Computed values

crystal  symmetry  case  method  result  lab value
Ir₂Co₃PtAl₂  Pmmm  -0.5% biaxial strain in the (001) plane  HISS  net magnetic moment 0.89 μB per atom  -
PtZn₂Ga  P6₃/mmc  -  DFT (r2SCAN)  volume 15.7 Å³ per atom  -
Ni2In-type strontium difluoride  -  -  AM05  onset of strong absorption (10 per μm) 7.623 eV; reflectance at 589 nm 5.424 %; refractive index at 589 nm 1.607; extinction coefficient at 589 nm 0.000; refractive index at 193 nm 1.837; extinction coefficient at 193 nm 0.023  SrF2 (Fm-3m): refractive index = 1.43 (single crystal, at 1064 nm)
Co₂NiAl₂  R3m  -  DFT (PBEsol)  lowest optical phonon at the zone centre (negative if imaginary) 187.0 cm⁻¹  -